Computed values

crystal	space group	method	intraband plasma frequency [eV]	square root of the mean-square Fermi velocity [×10⁵ m/s]	resistivity–mean free path product (ρλ) [×10⁻¹⁶ Ω m²]	lowest plasma frequency ω_p [eV]	largest principal plasma frequency [eV]	best-axis ρλ [×10⁻¹⁶ Ω m²]
ordered Sr2Cd0.5Zn0.5	P4/mmm, #123	DFT-r2SCAN	3.09	5.29	30.3	2.51	3.34	25.0